When the reaction MoO(CH2CHCH2)* → Mo(CH2CHCH2)* + O* on Mo(321) is calculated with rev-vdW-DF2, the breaking Mo-O bond distance at the TS is 2.44 Å, the imaginary frequency of the transition state (magnitude, rigid slab) is 29 cm⁻¹, the q_Bader(ads) at the TS is -1.86 e and the E_ZPE(TS) − E_ZPE(IS) is -0.05 eV.